DFT results

[r2SCAN] CaPtAl4 (Cmcm): ΔE_f = -0.67 eV atom⁻¹
[PBEsol] triclinic Ca₃Pd₂Sn₃ (P1̄, triclinic), neutral Sn-site vacancy (V(Sn)) (3-fold site), 32-atom cell, from the pure elements: formation enthalpy = 2.35 eV
[PBEsol] Bi5Sb7, (010) film, about 13 Å thick ({11-20} on the underlying hexagonal axes), with P for the outermost Sb: mean distance to the closest neighbouring atom = 2.794 Å, geometric thickness (center to center of the outermost atoms) = 10.50 Å, minimum distance d_min from a substitution site to any atom in the rest of the slab = 2.597 Å
[HSE06] tetragonal NbTi₂Zn (I4/mmm, tetragonal): N(E) within ~0.4 eV of E_F = 0.724 states/eV per atom
[r2SCAN] hexagonal Ag₆BiLa₆Sb₅ (P6̄2m, hexagonal), close pair: minimum Bi–Bi separation = 4.742 Å
[PBEsol+DMFT] tetragonal AlMoPd₆ (P4/mmm, tetragonal), Sn dopant on an Al site (Sn(Al)), 1 in 4: largest long-lived d-shell local moment in the paramagnetic state = 0.844 Bohr magnetons, largest instantaneous d-shell moment m_inst = 2.005 Bohr magnetons
[HSE06] tetragonal sodium tetrahydridoborate (P4₂/nmc, tetragonal): volume = 9.1 Å^3/atom
[AM05] Sr3Ga3Ge2TaO14 (P321), Al substituting for Ge, 1 in 4: total magnetic moment per cell = 1 Bohr magnetons, maximum atom-resolved spin moment = 0.404 Bohr magnetons
[OFR2] triclinic Mo₁₃W₂ (P1̄, triclinic), neutral W-site vacancy (V(W)), 30-atom cell: N(E) within ~0.4 eV of E_F = 0.648 states/eV per atom
[WC] monoclinic F₈HfSn₂ (C2/m, monoclinic), 2D form, 2 layers (remark: doubtful): electron effective mass = 2.13 m0
[r2SCAN] zinc-blende gallium monoarsenide, Re dopant on a Ga site (Re(Ga)), 1 in 16: ΔE_sub = 3.10 eV
[PBEsol] rhombohedral CGe₆Si(112̄0) slab (R3m, rhombohedral), 3.8 Å film: ionization potential (IP) = 4.84 eV
[PBEsol] tetragonal Cu₃NiSc₄(110) slab (P4/mmm, tetragonal), 11.2 Å film: E_surf = 1.44 J/m2
[HSE06] Hf3RhPd2Al3, (10-10) film, about 12 Å thick (on the ordered crystal's own axes), with Li for the outermost Pd: workfunction = 3.57 eV
[r2SCAN+rVV10] trigonal FMnSe (P3m1, trigonal), 2D form, 2 layers: mean distance to the closest neighbouring atom = 2.277 Å, geometric thickness (center to center of the outermost atoms) = 7.888 Å, average interlayer spacing = 5.351 Å
[SevenNet-l3i5 (machine-learned potential)] monoclinic AlGeNi₂Si₂ (P2₁, monoclinic): compression modulus = 139 GPa